DFT results

formula & symmetry & functional & result \\
\hline
tetragonal Sc₂Cu₂Sb & P4/mbm, #127 & r2SCAN & interband part of Im ε(ω) at a photon energy of 3 eV 13; interband part of Im ε(ω) at a photon energy of 5 eV 6.7 \\
tetragonal W₂SiP & P4mm, #99 & r2SCAN & interband part of Im ε(ω) at a photon energy of 0.5 eV 56; interband part of Im ε(ω) at a photon energy of 0.75 eV 26; interband part of Im ε(ω) at a photon energy of 1 eV 16; interband part of Im ε(ω) at a photon energy of 1.25 eV 14; interband part of Im ε(ω) at a photon energy of 1.5 eV 13; interband part of Im ε(ω) at a photon energy of 2 eV 16 \\
Ga7Sn & I4/mmm & r2SCAN & interband part of Im ε(ω) at a photon energy of 0.5 eV 67; interband part of Im ε(ω) at a photon energy of 0.75 eV 64; interband part of Im ε(ω) at a photon energy of 1 eV 67; interband part of Im ε(ω) at a photon energy of 1.25 eV 50; interband part of Im ε(ω) at a photon energy of 1.5 eV 46; interband part of Im ε(ω) at a photon energy of 2 eV 20 \\
Zr6NbBi2 & P-62m & r2SCAN & interband part of Im ε(ω) at a photon energy of 3 eV 16; interband part of Im ε(ω) at a photon energy of 5 eV 12 \\
orthorhombic Zr₄CuC₂ & Cmcm, #63 & r2SCAN & interband part of Im ε(ω) at a photon energy of 0.5 eV 57; interband part of Im ε(ω) at a photon energy of 0.75 eV 38; interband part of Im ε(ω) at a photon energy of 1 eV 31; interband part of Im ε(ω) at a photon energy of 1.25 eV 25; interband part of Im ε(ω) at a photon energy of 1.5 eV 20; interband part of Im ε(ω) at a photon energy of 2 eV 11 \\
Mg5Pt4Ag & P4/mmm & r2SCAN & interband part of Im ε(ω) at a photon energy of 3 eV 8.1; interband part of Im ε(ω) at a photon energy of 5 eV 4.5 \\
tetragonal ZrPtZn₅ & P4/mmm, #123 & r2SCAN & interband part of Im ε(ω) at a photon energy of 3 eV 13; interband part of Im ε(ω) at a photon energy of 5 eV 8.0 \\
tetragonal Sr₂PdAgN & P4/mmm, #123 & r2SCAN & interband part of Im ε(ω) at a photon energy of 0.5 eV 30; interband part of Im ε(ω) at a photon energy of 0.75 eV 20; interband part of Im ε(ω) at a photon energy of 1 eV 9.4; interband part of Im ε(ω) at a photon energy of 1.25 eV 7.2; interband part of Im ε(ω) at a photon energy of 1.5 eV 6.4; interband part of Im ε(ω) at a photon energy of 2 eV 9.3 \\
AgZn2Al & Pmm2 & r2SCAN & interband part of Im ε(ω) at a photon energy of 3 eV 11; interband part of Im ε(ω) at a photon energy of 5 eV 2.5 \\
rhombohedral Sc₂AuAl₃ & R-3m, #166 & r2SCAN & interband part of Im ε(ω) at a photon energy of 3 eV 9.7; interband part of Im ε(ω) at a photon energy of 5 eV 12 \\
ZrTaZn4 & F-43m & r2SCAN & interband part of Im ε(ω) at a photon energy of 0.5 eV 69; interband part of Im ε(ω) at a photon energy of 0.75 eV 46; interband part of Im ε(ω) at a photon energy of 1 eV 46; interband part of Im ε(ω) at a photon energy of 1.25 eV 30; interband part of Im ε(ω) at a photon energy of 1.5 eV 30; interband part of Im ε(ω) at a photon energy of 2 eV 17 \\
orthorhombic Sc₆RuPd₅ & Cmmm, #65 & r2SCAN & interband part of Im ε(ω) at a photon energy of 0.5 eV 63; interband part of Im ε(ω) at a photon energy of 0.75 eV 34; interband part of Im ε(ω) at a photon energy of 1 eV 17; interband part of Im ε(ω) at a photon energy of 1.25 eV 10; interband part of Im ε(ω) at a photon energy of 1.5 eV 7.8; interband part of Im ε(ω) at a photon energy of 2 eV 7.9 \\
MgZn11Ga & C2/m & r2SCAN & interband part of Im ε(ω) at a photon energy of 0.5 eV 181; interband part of Im ε(ω) at a photon energy of 0.75 eV 135; interband part of Im ε(ω) at a photon energy of 1 eV 91; interband part of Im ε(ω) at a photon energy of 1.25 eV 66; interband part of Im ε(ω) at a photon energy of 1.5 eV 56; interband part of Im ε(ω) at a photon energy of 2 eV 29 \\
Zr2Ni2Zn3 & C2/m & r2SCAN & interband part of Im ε(ω) at a photon energy of 3 eV 15; interband part of Im ε(ω) at a photon energy of 5 eV 8.5 \\
tetragonal TaPt₁₄Cu & P4/mmm, #123 & r2SCAN & interband part of Im ε(ω) at a photon energy of 0.5 eV 148; interband part of Im ε(ω) at a photon energy of 0.75 eV 89; interband part of Im ε(ω) at a photon energy of 1 eV 64; interband part of Im ε(ω) at a photon energy of 1.25 eV 44; interband part of Im ε(ω) at a photon energy of 1.5 eV 33; interband part of Im ε(ω) at a photon energy of 2 eV 32 \\
Y2Pd3ZnGa4 & P-4m2 & r2SCAN & interband part of Im ε(ω) at a photon energy of 0.5 eV 88; interband part of Im ε(ω) at a photon energy of 0.75 eV 47; interband part of Im ε(ω) at a photon energy of 1 eV 32; interband part of Im ε(ω) at a photon energy of 1.25 eV 22; interband part of Im ε(ω) at a photon energy of 1.5 eV 15; interband part of Im ε(ω) at a photon energy of 2 eV 9.4 \\